Computed values

r²SCAN gives a Ga atom (bonded to 4 O; 3.15 Å from the defect) at an O vacancy holding one H (charge +1; as H on metal; the missing O was bonded to 2 Ga and 1 Zn; nearest metals Ga at 1.7 Å, Zn at 3.0 Å, Ga at 3.0 Å, Ga at 3.2 Å and Ga at 3.5 Å) in amorphous Ga-Zn-O with Ga:Zn = 2:1 (remark: such values missed their lab check; a learned potential made the glass; includes a lasting rearrangement of the glass) a quadrupole coupling C_Q of ⁷¹Ga of 15.7 MHz and a field-gradient asymmetry η of 0.22.